Simulation summary

We ran r²SCAN+rVV10 on rescaled rev-vdW-DF2 geometries on Cl in place of one Co atom 0.7 Å below the Si-terminated CoSi2(111) surface (remark: the same calculation in rev-vdW-DF2 missed its lab check on pure metals; the thin clean slab is slightly more stable with its upper planes slid; metastable, as the impurity lies over 1 eV lower away from the site) and found that its substitution energy (Cl taken from gaseous HCl minus ½ H2, Co returned to ferromagnetic solid Co) is 2.97 eV and its segregation energy (from the like site 3.8 Å deep, negative if this site is favored) is -0.83 eV.
We ran HSE06-D3(BJ)//r²SCAN+rVV10 on the reaction O-H* + SiHCl3 → O-SiCl3* + H2 on methylated a-SiO<sub>2</sub> (SiOCH model) with 2.8 Si-CH<sub>3</sub> and 1.4 OH per nm² (1.45 nm² cell) (remark: not checked against measurements; one patch of a glass that a learned potential made; the slab may have a lower form) and found that its reaction energy (from the separated reactants to the adsorbed products) is -1.40 eV, its reaction energy (from the separated reactants to the separated products) is -1.29 eV and its desorption energy of the gaseous product is 0.10 eV.
We ran harmonic transition-state theory on r²SCAN+rVV10//rev-vdW-DF2 on SiI<sub>3</sub>N(CH<sub>3</sub>)<sub>2</sub>* → N(CH<sub>3</sub>)<sub>2</sub>* + SiI<sub>3</sub>* on TiSi<sub>2</sub>(021) (C49, Si-term., a < c < b) (remark: the same calculation in rev-vdW-DF2 missed its lab check on barriers; only an estimate, as no saddle converged) and found that its log10 of the forward rate constant in s⁻¹ (200 °C) is -1.6, its log10 of the forward rate constant in s⁻¹ (300 °C) is 0.9, its log10 of the forward rate constant in s⁻¹ (400 °C) is 2.7 and its log10 of the reaction probability per collision from the gas (300 °C) is -11.3.
We ran r²SCAN on D019 Al3Y(0001) under a thin melt-quenched Al2O3 layer (layer of 51 atoms per nm², mean of 2 samples, 137 Å² surface cell) (remark: a learned potential made the layer) and found that its mean Al-Al bond length between added atoms and the substrate is 2.65 Å, its mean Al-O bond length between added atoms and the substrate is 1.87 Å and its mean Y-O bond length between added atoms and the substrate is 2.35 Å.
When germanium-doped ZrO<sub>2</sub>, monoclinic P21/c polymorph, 6.25% cation-site doping (clamped to the polar phase's (001) plane at +2% biaxial strain, in its own lowest orientation, one quasi-random Zr30Ge2O64 cell) is calculated with r²SCAN+rVV10 (remark: not checked against measurements), the shortest edge of the pseudocubic cell is 5.116 Å, the middle edge of the pseudocubic cell is 5.143 Å and the longest edge of the pseudocubic cell is 5.402 Å.
We ran RPBE//r²SCAN+rVV10 on the removal of one surface atom as SiF(g) on Si(110):H, one H on each top Si atom, after substituting F for 2.4 H per nm² (1.25 nm² cell) (remark: not checked against measurements; an upper bound) and found that its removal energy (at the easiest site found, with any ligands taken from the surface) is 4.61 eV.
When LuNi2Si2 (I4/mmm) is calculated with LAK (remark: not checked against measurements), the product ρλ of resistivity and mean free path (constant mean free path, along a) is 11.4 ×10⁻¹⁶ Ω m², the product ρλ of resistivity and mean free path (constant mean free path, along c) is 7.61 ×10⁻¹⁶ Ω m² and the product ρλ of resistivity and mean free path (constant mean free path, averaged over directions) is 9.80 ×10⁻¹⁶ Ω m².
We ran scalar-relativistic r²SCAN on an isolated Sr⁰–Nb⁰ atom pair (lowest electronic state found, spin-unrestricted) and found that its expectation value of S² (2.2 Å apart) is 9.05, its expectation value of S² (2.4 Å apart) is 9.24 and its expectation value of S² (2.6 Å apart) is 9.32.
We ran LAK on r²SCAN geometries on an H atom (neighbours Zn at 1.58 Å (which has 3 O), Zn at 1.74 Å (4 O); nearest O at 2.48 and 2.63 Å) at interstitial H (charge -1; as H on metal; nearest metals Zn at 1.6 Å, Zn at 1.7 Å, Zn at 3.0 Å, Ga at 3.1 Å and Zn at 3.2 Å) in InGaZnO<sub>4</sub> with an amorphous structure (remark: such values missed their lab check, which had only other elements; a learned potential made the glass; usually not the lowest form at this charge) and found that its quadrupole coupling C_Q of ²H is 0.081 MHz and its field-gradient asymmetry η is 0.27.
When Ti migration by the vacancy mechanism in W2N (I41/amd) (on W's site, paired with a vacancy of W) is calculated with RPBE on r²SCAN geometries (remark: the same calculation in r2SCAN missed its lab check; may be off by 1 eV or more, as the host rearranges round the W vacancy; the host's order may not be its lowest), the activation energy of diffusion at a fixed vacancy concentration is 5.15 eV.
When ZrPt (Cmcm) (r2SCAN structure, axes a < c < b) is calculated with LAK (remark: the lattice has imaginary phonons at 295 K in one or more functionals), the mean Fermi velocity is 5.81 ×10⁵ m/s.
When wurtzite-type Ga<sub>0.75</sub>Sc<sub>0.25</sub>N with indium substituted on 12.5% of the cation sites (stress-free, one quasi-random Ga30Sc12In6N48 cell) is calculated with r²SCAN+rVV10, the mean Born effective charge of Ga (perpendicular to c) is 2.71 e, the mean Born effective charge of Ga (along c) is 2.81 e, the mean Born effective charge of In (perpendicular to c) is 2.77 e, the mean Born effective charge of In (along c) is 2.93 e, the mean Born effective charge of Sc (perpendicular to c) is 3.01 e and the mean Born effective charge of Sc (along c) is 3.29 e.